Computed values

compound, symmetry, case, method, remark, result, experiment
trigonal Pb2CdBr6, "P-3, No. 147", -, HSE06, -, calculated band gap 3.94 eV, -
ThTaN3, Pm-3m, (100) surface, r2SCAN+rVV10, perhaps lowered by a distortion, specific surface energy 1.18 J/m2, -
monoclinic LaSiTe3, "P21/c, No. 14", -, r2SCAN+rVV10, -, bulk modulus K 39 GPa, -
Al2GeTe, I-42d, -, a fit to the RPA's screening (on r2SCAN's bands), -, reciprocal screening length 1.14 Å⁻¹, -
LaY3S6, P21/m, (10-3) surface, r2SCAN, -, specific surface energy 0.76 J/m2, -
Nb2Te2S, P21/m, (10-1) surface, r2SCAN+rVV10, -, electron work function 4.75 eV, -
rhombohedral Y7CuI12, "R-3, No. 148", -, r2SCAN+rVV10, -, E_f -1.37 eV per atom, -
monoclinic Na3Ca2SbS6, "C2/m, No. 12", -, HSE06, -, calculated band gap 1.90 eV, -
ZrNbNi6, P-6m2, -, r2SCAN, -, E_f -0.35 eV per atom, -
tetragonal MnFeSn4, "I422, No. 97", -, r2SCAN, -, largest atomic magnetic moment 3.41 μ_B; saturation magnetic polarisation Js 0.00 T; absolute value of the spin polarization at EF 0.00 %; energetic preference for ferromagnetism over the lowest-lying alternative ordering -54 meV per magnetic atom, -
orthorhombic Zr2NbC3(010) surface, "Pnma, No. 62", slab: large, the study of adsorption in BEEF-vdW (on RPBE's structures), -, Bayesian error estimate for the CO adsorption energy (BEEF-vdW) 0.30 eV, -
hexagonal Os2B3, "P63/mmc, No. 194", -, r2SCAN, -, mass density 14.35 g/cm^3; E_compound − E_competing phases -9 meV atom⁻¹; crystal binding energy relative to isolated atoms 7.24 eV per atom; electronic density of states at the Fermi level N(EF) 0.16 per eV per atom, "density 14.48 g/cm³ (hexagonal, theoretical density)"
Mo2Ge2C, P63/mmc, -, r2SCAN, -, elastic shear modulus 60 GPa; Young's modulus 163 GPa, -
α-SrCN2, -, -, HSE06, -, calculated direct gap Eg^dir 5.56 eV; calculated SOC-corrected band gap 4.90 eV, -
Li2ZnSiS4, Pmn21, -, r2SCAN, -, E_f -1.17 eV per atom, -
cubic CuCo4GaO8, "F-43m, No. 216", "neutral missing O atom (VO), O-rich", r2SCAN, -, ΔEf 3.57 eV, -